Calculated properties

crystal  space group  case  method  remark  result
Al3InZn2O8  #8  (100) biaxial strain, ε = -1.5%  MACE-MPA-0 (machine-learned potential)  -  ΔE vs. the undeformed cell 5.171 meV/atom; ⟨σ_∥⟩ (tension positive) -5.258 GPa
hafnium zirconate  #4  (010) biaxial strain, ε = +2.4%  DFT-PBEsol  -  ΔE vs. the undeformed cell 10.70 meV/atom; ⟨σ_∥⟩ (tension positive) 6.811 GPa
1T-SnSSe  -  (0001) biaxial strain, ε = -1.2%  PBE+D3(BJ)  -  ΔE vs. the undeformed cell 2.874 meV/atom; ⟨σ_∥⟩ (tension positive) -1.630 GPa
cubic barium zirconium oxide  #221  +2% biaxial strain in (111), no Poisson relaxation  DFT-PBEsol  -  ΔE vs. the undeformed cell 13.35 meV/atom; ⟨σ_∥⟩ (tension positive) 6.979 GPa
B8N7P  #8  +1.6% [100] uniaxial strain  PET-MAD-S 1.6 (machine-learned potential)  -  ΔE vs. the undeformed cell 3.959 meV/atom; uniaxial stress (tension positive) 11.95 GPa
tetragonal perovskite strontium hafnium oxide  -  (001) biaxial strain, ε = +1.5%  DFT-PBE  doubtful  ΔE vs. the undeformed cell 5.324 meV/atom
Ni6SbTe2  I4mm  +2.25% shear strain between [001] and [100]  PET-OMAD-S (machine-learned potential)  -  ΔE vs. the undeformed cell 1.176 meV/atom; shear stress component 1.132 GPa
Mg4SiGe  #123  +3% [100] uniaxial strain  PET-MAD-S 1.6+D3(BJ) (machine-learned potential)  -  ΔE vs. the undeformed cell 6.336 meV/atom; uniaxial stress (tension positive) 3.203 GPa
Hf2ZrSSe5  P3m1  -1.6% biaxial strain in the (0001) plane  vdW-DF-C09  -  ΔE vs. the undeformed cell 5.820 meV/atom; ⟨σ_∥⟩ (tension positive) -2.509 GPa
Sn4Ge2Se3Te3  #156  +2.25% [0001]/[11-20] shear strain  PET-OMat-S (machine-learned potential)  -  ΔE vs. the undeformed cell 1.006 meV/atom; shear stress component 0.482 GPa
SnBi2Te4  I-4m2  -1% uniaxial strain along [001]  DFT-PBE  -  ΔE vs. the undeformed cell 1.021 meV/atom; uniaxial stress (tension positive) -0.865 GPa
Ge2Bi2Te5  #8  +1.5% [100] uniaxial strain  DFT-PBEsol  -  ΔE vs. the undeformed cell 1.100 meV/atom; uniaxial stress (tension positive) 0.815 GPa
AlGaInN3  #44  +3.6% biaxial strain in (001), no Poisson relaxation  PET-OMat-S (machine-learned potential)  -  ΔE vs. the undeformed cell 32.68 meV/atom; ⟨σ_∥⟩ (tension positive) 10.66 GPa
barium metatitanate  #38  +2% biaxial strain in (100), no Poisson relaxation  DFT-PBEsol  -  ΔE vs. the undeformed cell 6.339 meV/atom; ⟨σ_∥⟩ (tension positive) 4.002 GPa
MoSSe  -  sheet, -0.75% uniaxial strain in its plane, at right angles to a shortest lattice vector  MACE-MPA-0 (machine-learned potential)  -  ΔE vs. the undeformed cell 0.720 meV/atom; σ_2D (uniaxial, tensile positive) -1.008 N/m
diantimony trisulfide  -  atomically thin sheet, uniaxial strain ε_xx = +2.4%, x ∥ shortest lattice vector  PET-MAD-S 1.6 (machine-learned potential)  -  ΔE vs. the undeformed cell 2.406 meV/atom; σ_2D (uniaxial, tensile positive) 1.224 N/m
Ti3NbO8  #25  +6.75% [010]/[100] shear strain  DFT-PBEsol  -  ΔE vs. the undeformed cell 5.239 meV/atom; shear stress component 1.435 GPa
CuPt-ordered Ga2PAs  #160  +1.5% [0001] uniaxial strain  GFN1-xTB (tight binding)  -  ΔE vs. the undeformed cell 1.716 meV/atom; uniaxial stress (tension positive) 1.579 GPa
Sc4InN5  R-3m  +2% biaxial strain in the (0001) plane, other dimensions held  MACE-MPA-0 (machine-learned potential)  -  ΔE vs. the undeformed cell 13.96 meV/atom; ⟨σ_∥⟩ (tension positive) 9.110 GPa
marcasite-type nickel diantimonide  -  +2.4% biaxial strain in (001), no Poisson relaxation  MACE-MPA-0 (machine-learned potential)  -  ΔE vs. the undeformed cell 15.18 meV/atom; ⟨σ_∥⟩ (tension positive) 4.378 GPa
Hg2SeTe  R3m  +3% biaxial strain in the (10-10) plane  DFT (LDA)  -  ΔE vs. the undeformed cell 11.03 meV/atom; ⟨σ_∥⟩ (tension positive) 1.943 GPa
kappa-aluminum(III) oxide  -  (010) biaxial strain, ε = -2.4%  rigid-ion Morse (force field)  -  ΔE vs. the undeformed cell 13.21 meV/atom; ⟨σ_∥⟩ (tension positive) -10.19 GPa
NaLi7O4  P-43m  +1.5% shear strain between [110] and [001]  PET-OMat-S (machine-learned potential)  -  ΔE vs. the undeformed cell 0.121 meV/atom; shear stress component 0.295 GPa
pyrochlore cadmium pyroantimonate  -  (001) biaxial strain, ε = -1%  PET-OMat-S+D3(BJ) (machine-learned potential)  -  ΔE vs. the undeformed cell 2.264 meV/atom; ⟨σ_∥⟩ (tension positive) -2.910 GPa
HfSeTe  P2/m  +1.2% uniaxial strain along [100]  vdW-DF-cx  -  ΔE vs. the undeformed cell 0.624 meV/atom; uniaxial stress (tension positive) 0.496 GPa
butter of arsenic  #19  -3% [001] uniaxial strain  r2SCAN+D3(BJ)  -  ΔE vs. the undeformed cell 1.704 meV/atom; uniaxial stress (tension positive) -0.570 GPa
hexagonal-diamond germanium  -  +3.6% [11-20]/[0001] shear strain  PET-MAD-S 1.6 (machine-learned potential)  -  ΔE vs. the undeformed cell 3.008 meV/atom; shear stress component 1.169 GPa
Sn2Cu3Ag3  #6  +3% uniaxial deformation along [100], cell otherwise fixed  DFT-PBE  -  ΔE vs. the undeformed cell 4.483 meV/atom; uniaxial stress (tension positive) 2.747 GPa
CoFe3B4  #6  -2.25% biaxial strain in (001), no Poisson relaxation  PET-OMat-S (machine-learned potential)  -  ΔE vs. the undeformed cell 16.70 meV/atom; ⟨σ_∥⟩ (tension positive) -15.96 GPa
NiPdGeSi  #6  -2% [100] uniaxial strain  PET-OMat-S (machine-learned potential)  -  ΔE vs. the undeformed cell 1.549 meV/atom; uniaxial stress (tension positive) -1.743 GPa
L12 NiFe3  -  (111) biaxial strain, ε = -1.2%  PET-OMat-S (machine-learned potential)  -  ΔE vs. the undeformed cell 3.750 meV/atom; ⟨σ_∥⟩ (tension positive) -5.222 GPa
hafnium(IV) silicate  #65  +1.5% [001] uniaxial strain  DFT-PBEsol  -  ΔE vs. the undeformed cell 2.421 meV/atom; uniaxial stress (tension positive) 5.197 GPa